Calculated properties

Task: estimate the transition-state theory on HSE06-D3(BJ)//r²SCAN+rVV10 result for the reaction iPrOH → OiPr* + H* (by O-H scission; iPrOH = isopropanol) on amorphous Al2O3 with 7.2 OH/nm² (supercell area 1.11 nm², p_gas = 10 Pa) (remark: r2SCAN+rVV10 missed its lab check on sticking probabilities; one patch of a glass that a learned potential made; the product can fall back, so it assumes a further step that takes 1 s; the product is barely a minimum; the slab has a lower form; with estimated vibrations).
Answer: log10(net TOF / s⁻¹) at 150 °C, without competing reactions -6.8, log10(net TOF / s⁻¹) at 250 °C, without competing reactions -7.9, log10(net TOF / s⁻¹) at 350 °C, without competing reactions -8.9 and log10(net TOF / s⁻¹) at 450 °C, without competing reactions -9.6